Computed values

## reaction Ru(CH3CH)Cp(CO)2* → RuCp(CO)2* + CH3CH* on Ru(10-15)
harmonic transition-state theory on RPBE//rev-vdW-DF2 results
log10 of the forward rate constant in s⁻¹ (200 °C): 12.4
log10 of the forward rate constant in s⁻¹ (300 °C): 12.5
log10 of the forward rate constant in s⁻¹ (400 °C): 12.5
log10 of the backward rate constant in s⁻¹ (300 °C, per site at unit coverages): -4.6

## conversion of adsorbed CH2CHCH2 and adsorbed oxygen into adsorbed CH2CHCH and adsorbed OH on Mo(110)
harmonic transition-state theory on optB88-vdW//rev-vdW-DF2 results
remark: the same calculation in rev-vdW-DF2 missed its lab check on barriers
log10 of the forward rate constant in s⁻¹ (200 °C, per site at unit coverages): -1.1
log10 of the forward rate constant in s⁻¹ (300 °C, per site at unit coverages): 1.4
log10 of the forward rate constant in s⁻¹ (400 °C, per site at unit coverages): 3.2
log10 of the backward rate constant in s⁻¹ (300 °C, per site at unit coverages): 7.9